Task: estimate the DFT-r2SCAN result for monoclinic NaPHSe3 (C2/m, #12).
Answer: hole mass (along b) 0.63 m_e, hole mass (at 4° from a) 0.66 m_e and hole mass (at 4° from the normal to the ab plane) 8.8 m_e

Task: estimate the r²SCAN+U result for monoclinic Sr3Co2CmO8 (Cm, #8) (remark: Two compounds that might be among its lowest competing phases, Co3Cm4O10 (structure by analogy, space group P2_1/c, with 68 atoms in its primitive cell) and SrCo2Cm2O7 (structure by analogy, space group P4_2/mnm, with 48 atoms in its primitive cell), went uncalculated, so the energy above the hull may be too low).
Answer: energy above hull 19 meV/atom

Task: estimate the DFT-r2SCAN result for Pd6AlBi (P4/mmm).
Answer: states at Fermi level with spin-orbit coupling 0.23 per eV per atom

Task: estimate the DFT-r2SCAN result for monoclinic Sr-Ca-Rh compound Sr3Ca2Rh2 (C2/m, #12).
Answer: permittivity at 633 nm (ε1) -4.3 and permittivity at 633 nm (ε2) 13

Q: What does DFT-r2SCAN give for trigonal Sc-Ni-Sn compound Sc3Ni8Sn (P3m1, #156)?
A: The states at Fermi level with spin-orbit coupling is 0.66 per eV per atom.

Task: estimate the r²SCAN+rVV10 result for monoclinic C10H8CaF4O6 (C2/c, #15).
Answer: field gradient Vzz (Ca) 1.96 ×10²¹ V/m², field gradient's asymmetry (Ca) 0.82, quadrupole coupling size (Ca) 1.94 MHz and highest NQR line (Ca) 0.385 MHz

Q: What does DFT-r2SCAN give for trigonal vanadium chromium carbide VCrC (P3m1, #156)?
A: The permittivity at 633 nm (ε1) is 3.9 and the permittivity at 633 nm (ε2) is 32.

Task: estimate the DFT-r2SCAN result for tetragonal Zn-Ga-Al compound ZnGa5Al (P4/mmm, #123).
Answer: plasma frequency 9.09 eV, rms Fermi velocity 12.7 ×10⁵ m/s, resistivity times mean free path 7.89 ×10⁻¹⁶ Ω m², lowest plasma frequency 7.85 eV, highest plasma frequency 9.65 eV and resistivity times mean free path along best axis 7.10 ×10⁻¹⁶ Ω m²

Task: estimate the DFT-r2SCAN result for rhombohedral Y-Ir compound Y3Ir2 (R-3c, #167).
Answer: formation energy -0.7 eV per atom

Q: What does r²SCAN+rVV10 give for triclinic (C6H10N2)Br2 (P-1, #2)?
A: The electron density of states mass is 3.6 m_e, the effective density of conduction states at 300 K is 1.7e+20 per cm³, the distance to the next conduction band is 0.21 eV, the hole mass is 4.3 m_e, the hole density of states mass is 7.2 m_e and the effective density of valence states at 300 K is 4.8e+20 per cm³.

Task: estimate the DFT-r2SCAN result for tetragonal Ag-Zn-Al compound Ag4Zn4Al (I4/mmm, #139).
Answer: absorption of a small sphere in water (400 to 700 nm) 12 μm²/μm³ and absorption of a small sphere in water (700 to 1350 nm) 2.4 μm²/μm³

Task: estimate the DFT-r2SCAN result for the 193Ir Mössbauer resonance in cubic Mg-Zr-Ir-Pt compound MgZrIrPt (F-43m, #216).
Answer: isomer shift against Ir metal (Ir) 1.18 mm/s and quadrupole splitting (Ir) 0.00 mm/s

Q: What does DFT-r2SCAN give for orthorhombic Na3WO4F (Pnma, #62)?
A: The r2SCAN gap without the coupling is 5.24 eV.

Task: estimate the DFT-r2SCAN result for SnP2O7 (P21/c).
Answer: mean electron effective mass 0.70 electron masses

Task: estimate the DFT-r2SCAN result for orthorhombic yttrium manganese silicide YMn2Si3 (Cmcm, #63).
Answer: density 5.18 g/cm³

Task: estimate the DFT-r2SCAN result for Mg4Ag2In3 (P-1).
Answer: wavelength (dip in reflectance) 650 nm and reflectance (dip in reflectance) 78 %